DFT results

ωB97M-V/SMD//B3LYP-D4 run on wet-etch step in which aqueous F⁻ breaks the Mo-O bond of the MoO3 cluster model MoO2(OH)-OMoO2OH, 6 further explicit waters, etchant at 1 mol/L, a path on which the metal first binds the new group (remark: this method missed its lab check; the change with temperature is unreliable; rough, as its top isn't a saddle; the metal has fewer neighbors than in many solids, so may react far more easily than its film; the metal may hold too few waters; ωB97M-V's barriers on metals are below measured ones; forms with a further bridge, which can be much lower, were left out) finished: Gibbs free energy of activation ΔG‡ at 80 °C for the greatest climb from the reactants or any previously reached minimum = 43.5 kJ/mol, log10 k (Eyring, per bond, k in s⁻¹, 80 °C, 1 M etchant) = 6.4
ωB97M-V/SMD//B3LYP-D4 run on aqueous H2O2/HCl oxidation of the edge Si(OH)2-Si bond on an H-terminated Si10 cage representing Si(100), 3 further explicit waters, etchant at 1 mol/L, its parts already together, multistep oxidation (remark: this method missed its lab check; the change with temperature is unreliable) finished: Gibbs free energy of activation ΔG‡ at 80 °C for the greatest climb from the reactants or any previously reached minimum = 110.2 kJ/mol, log10 k (Eyring, per bond, k in s⁻¹, 80 °C, 1 M preassociated etchant) = -3.4
ωB97M-V/SMD//B3LYP-D4 run on hydrolysis of SiH(GeH3)(OH)–GeH3 (a cluster mimicking SiGe) at the Si–Ge bond promoted by NH3(aq), 3 further explicit waters, etchant at 1 mol/L, associative path (remark: this method missed its lab check; the change with temperature is unreliable; ωB97M-V's barriers for Ge and SiGe are far above those from measured etch rates) finished: Gibbs free energy of activation ΔG‡ at 80 °C for the greatest climb from the reactants or any previously reached minimum = 60.7 kJ/mol, log10 k (Eyring, per bond, k in s⁻¹, 80 °C, 1 M etchant) = 3.9
ωB97M-V/SMD//B3LYP-D4 run on aqueous oxidation of the Ge-Ge bond of GeH3-GeH3 (a cluster model of germanium) by ClO⁻, 3 further explicit waters, etchant at 1 mol/L, one-step oxidation (remark: this method missed its lab check; the change with temperature is unreliable; only the oxidant's O transfer was searched, and its Cl transfer may be much faster; ωB97M-V's barriers for Ge and SiGe are far above those from measured etch rates) finished: Gibbs free energy of activation ΔG‡ at 80 °C for the greatest climb from the reactants or any previously reached minimum = 139.6 kJ/mol, log10 k (Eyring, per bond, k in s⁻¹, 80 °C, 1 M etchant) = -7.8
ωB97M-V/SMD//B3LYP-D4 run on the aqueous cleavage of the Zr-O bond of Zr(OH)2F-OZr(OH)3 (a cluster model of ZrO2) by HF, 3 further explicit waters, etchant at 1 mol/L, a path on which the metal first binds the new group (remark: this method missed its lab check; the change with temperature is unreliable; the metal has fewer neighbors than in many solids, so may react far more easily than its film; the metal may hold too few waters; ωB97M-V's barriers on metals are below measured ones; forms with a further bridge, which can be much lower, were left out) finished: Gibbs free energy of activation ΔG‡ at 80 °C for the greatest climb from the reactants or any previously reached minimum = 61.6 kJ/mol, log10 k (Eyring, per bond, k in s⁻¹, 80 °C, 1 M etchant) = 3.7
ωB97M-V/SMD//B3LYP-D4 run on splitting of Zn(OH)(H2O)2-OZn(OH)(H2O)2 at the Zn-O linkage by aqueous HCl etchant (cluster model for IGZO, ITO and other In, Ga, Zn or Sn oxides), 3 further explicit waters, etchant at 1 mol/L, its parts already together, a path on which the metal first binds the new group (remark: this method missed its lab check; the change with temperature is unreliable; the metal has fewer neighbors than in many solids, so may react far more easily than its film; the metal may hold too few waters; ωB97M-V's barriers on metals are below measured ones; forms with a further bridge, which can be much lower, were left out) finished: Gibbs free energy of activation ΔG‡ at 80 °C for the greatest climb from the reactants or any previously reached minimum = 43.5 kJ/mol, log10 k (Eyring, per bond, k in s⁻¹, 80 °C, 1 M preassociated etchant) = 6.4
ωB97M-V/SMD//B3LYP-D4 run on the aqueous oxidation of the Si-C bond of Si(OSiH3)2(OH)-CH3 (a cluster model of a low-k organosilicate) by HO2⁻, 3 further explicit waters, etchant at 1 mol/L, multistep oxidation (remark: this method missed its lab check; the change with temperature is unreliable; probably too high, as this functional overestimates saddles with a long O-O bond) finished: Gibbs free energy of activation ΔG‡ at 80 °C for the greatest climb from the reactants or any previously reached minimum = 136.0 kJ/mol, log10 k (Eyring, per bond, k in s⁻¹, 80 °C, 1 M etchant) = -7.2